Calculated properties

Task: estimate the r²SCAN result for HoNiSi2 (Cmcm).
Answer: ΔEf -0.87 eV atom⁻¹

Task: estimate the r²SCAN+U result for LiCa7Mn8Te8O48 (P312).
Answer: ΔEf -1.97 eV atom⁻¹